DFT results

compound  symmetry  system  method  remark  result  measured
Y5ScAl2O2  Amm2  -  DFT-PBEsol  -  average DOS within approximately ±0.2 eV of the Fermi level 0.744 states/eV per atom  -
Sb4S3  R-3m  -1% equibiaxial strain in (0001)  r2SCAN+D3(BJ)  -  lattice strain perpendicular to the (0001) planes 1.710 %  -
Sc4Ti2N  I4/mmm  -  TPSS  -  calculated E_gap 0.00 eV  -
Cd2Sn2STe3  P4/mmm  in the unit cell of Pb2Sn2STe3  DFT (r2SCAN)  -  589 nm reflectivity 51.61 %; refractive index at 589 nm 3.598; optical constant k at λ = 589 nm 2.933; refractive index at 193 nm 1.308; optical constant k at λ = 193 nm 1.439  -
TaNi3  Pmmn  -1.5% biaxial strain in the (001) plane  PET-OMAD-S (machine-learned potential)  -  strain energy E_s 6.686 meV atom⁻¹; average in-plane normal stress (+ tensile, − compressive) -6.230 GPa  -
In4NP2As  Pmm2  -  hybrid DFT (HSE06)  doubtful: it includes the strain energy of another functional's geometry  E_form -0.15 eV/atom  -
ScInAl2O6  Cm  -  DFT-PBEsol  -  compression modulus 174 GPa  -
In2AlGaSe4  P1  -1.6% equibiaxial strain in (010)  DFT-PBEsol  -  electron band mass 0.18 m_0  -
Zr2VS4Te2  Cm  -  r2SCAN+D3(BJ)  -  net spin moment 0.15 μB per atom  -
MnAu2Ag6  P-1  -2% uniaxial strain along [100]  DFT-PBEsol  -  lattice parameter a 3.917 angstrom; lattice constant b 6.408 angstrom; cell length c 6.517 angstrom; mass per unit volume 12.31 g/cc; ⟨d_NN⟩ 2.795 angstrom; shortest Au nearest-neighbour distance 2.764 angstrom  -
dinickel phosphide (Ni2P)  I4/mcm  -  AM05  doubtful: it includes the strain energy of another functional's geometry  E_form -0.36 eV/atom  Ni2P (hexagonal, P-62m): formation enthalpy -184.9 kJ/mol, or -0.6388 eV/atom (298 K)
CaCdZn2O4  P3m1  -  DFT (r2SCAN)  -  E_form -1.82 eV/atom  -
IrCu  Pm-3m  -  revTPSS  doubtful: it includes the strain energy of another functional's geometry  E_form 0.31 eV/atom  -
PdCu4Ag2In2  C2/m  -  SOGGA  -  E_form -0.07 eV/atom  -
NbWMoSe6  Cm  under 3 GPa pressure  HSE06+D3(BJ)  -  calculated E_gap 0.00 eV  -
Ta3PbC  Cmcm  -  hybrid DFT (HSE06)  -  calculated E_gap 0.00 eV  -